- CsCd4Sb3 (P4/mmm): r2SCAN+rVV10 states at Fermi level with spin-orbit coupling 0.04 per eV per atom
- Ni2Hf2Sc (P4/mbm, tetragonal): r²SCAN states at Fermi level with spin-orbit coupling 0.89 per eV per atom, cohesive energy with spin-orbit coupling 5.40 eV/atom
- Sc4CSb2 (I4/mmm, tetragonal): r²SCAN states at Fermi level with spin-orbit coupling 0.70 per eV per atom
- GaHf4C2As (P-6m2, hexagonal): r²SCAN states at Fermi level with spin-orbit coupling 0.38 per eV per atom
- AuSc4C2P (P-6m2, hexagonal): r²SCAN states at Fermi level with spin-orbit coupling 0.24 per eV per atom
- SnY2N (R-3m, rhombohedral): r²SCAN states at Fermi level with spin-orbit coupling 0.27 per eV per atom
- Sc3As2Te (I4/mmm, tetragonal): r²SCAN states at Fermi level with spin-orbit coupling 0.32 per eV per atom
- ZnPt2Ca3 (Pnma, orthorhombic): r²SCAN states at Fermi level with spin-orbit coupling 0.38 per eV per atom, cohesive energy with spin-orbit coupling 3.78 eV/atom
- PtRhCo (C2/m, monoclinic): r²SCAN states at Fermi level with spin-orbit coupling 0.75 per eV per atom, cohesive energy with spin-orbit coupling 5.07 eV/atom
- SnV (I4/mmm, tetragonal): r²SCAN states at Fermi level with spin-orbit coupling 0.55 per eV per atom
- Ti3CSbN (P-3m1, trigonal): r²SCAN states at Fermi level with spin-orbit coupling 0.55 per eV per atom
- Pt2AgF11 (I4/mcm, tetragonal): r²SCAN states at Fermi level with spin-orbit coupling 0.59 per eV per atom